First-principles data

Zn2FeMnY4C2 [I4/mmm]
functional: PET-OMat-S (machine-learned potential)
remark: doubtful: the cell and its end members may not have kept one structure
mixing enthalpy with respect to P4/mmm Y2FeZnC and P4/mmm Y2MnZnC: -2.028 meV/atom